Task: estimate the r2SCAN with spin–orbit coupling result for Tl2AgCuS2 (Ibam).
Answer: bandgap (r2SCAN, SOC included) 0.39 eV

Task: estimate the r2SCAN with spin–orbit coupling result for CsRb2Au3Sb2 (R-3m).
Answer: bandgap (r2SCAN, SOC included) 1.19 eV

Q: What does r2SCAN with spin–orbit coupling give for SrCe(AsO4)2 (I-4)?
A: The bandgap (r2SCAN, SOC included) is 1.45 eV.

Q: What does r2SCAN with spin–orbit coupling give for Ca5Se4S (Immm)?
A: The bandgap (r2SCAN, SOC included) is 2.39 eV.

Q: What does r2SCAN with spin–orbit coupling give for RbLiHg2Cl6 (R-3)?
A: The bandgap (r2SCAN, SOC included) is 3.05 eV.

Q: What does r2SCAN with spin–orbit coupling give for Tl2ScInBr6 (R-3)?
A: The bandgap (r2SCAN, SOC included) is 2.24 eV.

Task: estimate the r2SCAN with spin–orbit coupling result for C5H9N3 (P2_1/c).
Answer: bandgap (r2SCAN, SOC included) 5.06 eV

Task: estimate the r2SCAN with spin–orbit coupling result for Pb3(SeO3)2Cl2 (C2/c).
Answer: bandgap (r2SCAN, SOC included) 3.11 eV

Q: What does r2SCAN with spin–orbit coupling give for FrPb2F5 (I4/mmm)?
A: The bandgap (r2SCAN, SOC included) is 3.52 eV.

Q: What does r2SCAN with spin–orbit coupling give for jeppeite (potassium hexatitanate) (C2/m)?
A: The bandgap (r2SCAN, SOC included) is 3.29 eV.
In the lab, it shows a band gap of 3.5 eV (powder).

Q: What does r2SCAN with spin–orbit coupling give for K2Mg2SbP (P4mm)?
A: The bandgap (r2SCAN, SOC included) is 1.58 eV.

Q: What does r2SCAN with spin–orbit coupling give for GaTaBr6 (C2/m)?
A: The bandgap (r2SCAN, SOC included) is 0.78 eV.

Task: estimate the r2SCAN with spin–orbit coupling result for BaTiO3 (barium titanate) (P-3m1).
Answer: bandgap (r2SCAN, SOC included) 2.12 eV
Experiment gives BaTiO3 (perovskite, P4mm) a band gap of 3.3 eV (approximate).

Q: What does r2SCAN with spin–orbit coupling give for Sr2YBiO6 (Fm-3m)?
A: The bandgap (r2SCAN, SOC included) is 3.11 eV.

Task: estimate the r2SCAN with spin–orbit coupling result for NaAlOSe (Pmc2_1).
Answer: bandgap (r2SCAN, SOC included) 3.47 eV

Q: What does r2SCAN with spin–orbit coupling give for CsAcF4 (P4/mmm)?
A: The bandgap (r2SCAN, SOC included) is 6.73 eV.